## α-cristobalite SiO2(101) with 4.9 single silanols per nm², reaction O-H* + [Cu(iPr-amd)]2 → O-Cu2(iPr-amd)* + HiPr-amd (first ligand exchange; iPr-amd = N,N'-diisopropylacetamidinato), 1.63 nm² cell
transition-state theory on rev-vdW-DF2//r2SCAN+rVV10 results
remark: r2SCAN+rVV10 missed its lab check on barriers; the products lie above the transition state
decadic logarithm of the unimolecular rate constant (s⁻¹) for reaction of the adsorbed complex at 100 °C: 7.7
decadic logarithm of the unimolecular rate constant (s⁻¹) for reaction of the adsorbed complex at 200 °C: 8.7
decadic logarithm of the unimolecular rate constant (s⁻¹) for reaction of the adsorbed complex at 300 °C: 9.3
decadic logarithm of the unimolecular rate constant (s⁻¹) for reaction of the adsorbed complex at 400 °C: 9.8